Si-O• centre near the interface of SiO2 on Si(001), model 3, 5.3 Å into the amorphous SiO2 from interface 1, total charge 0, reaction: O-H + H′2 → O-H′ + HH′
functional: DFT-r2SCAN
remark: one path at one site in one model; the products have a lower arrangement; only H's modes are counted; the same calculation in HSE06 missed its lab check
ZPE correction to the forward barrier (H): -0.061 eV
change in forward barrier height due to zero-point energy, deuterated: -0.043 eV
ZPE correction to the reverse activation energy (H): -0.033 eV
zero-point vibrational energy correction to the reverse activation barrier, deuterium isotope: -0.023 eV
ΔZPE of reaction for H: -0.028 eV
zero-point energy contribution to ΔE of reaction, with deuterium: -0.020 eV

Si DB backed by three O atoms near the Si0.5Ge0.5(001)/SiO2 interface, Si0.5Ge0.5 strained to Si, 3.6 Å into the amorphous SiO2 from interface 2, total charge 0, reaction: Si-Cl + H2O → Si-OH + HCl
functional: DFT-r2SCAN
remark: one path at one site in one model; the reactants have a lower arrangement; only H's modes are counted, with one too many at the saddle; not checked against measurements
ZPE correction to the forward barrier (H): -0.008 eV
change in forward barrier height due to zero-point energy, deuterated: -0.006 eV
ZPE correction to the reverse activation energy (H): 0.100 eV
zero-point vibrational energy correction to the reverse activation barrier, deuterium isotope: 0.070 eV
ΔZPE of reaction for H: -0.108 eV
zero-point energy contribution to ΔE of reaction, with deuterium: -0.076 eV